DFT results

At the r2SCAN with semicore states level, an O atom (bonded to 1 In and 2 Ga at 1.82 to 2.25 Å) in a-InGaZnO<sub>4</sub> (low density, 5.24 g/cc) (defect-free, melt-quenched sample 6) (remark: such values missed their lab check; a learned potential made the glass) shows a quadrupole coupling C_Q of ¹⁷O of 4.93 MHz.